Computed values

| compound | system | functional | remark | vertical charge transition level above the InP VBM (charge 0 → +1) [eV] | energy gained by relaxing the defect in charge state +1 from the geometry of charge state 0 [eV] | ΔQ = (Σ m_i ΔR_i²)^½ between charge states +1 and 0 [amu^½ Å] |
|---|---|---|---|---|---|---|
| In vacancy close to the interface between Al₂O₃ and the In-terminated InP(001) surface | 1.2 Å deep in InP, measured from interface 1 (upper cation-terminated (001) face of InP against Al₂O₃), 2 O + 2 P neighbours | HSE06 | one site in one model; a metastable level; the defect moves or rebonds away from this site; includes a wider rearrangement of the stack; not converged with the cell's size; this method missed its lab check; includes rebonding | 0.66 | 0.58 | 22.8 |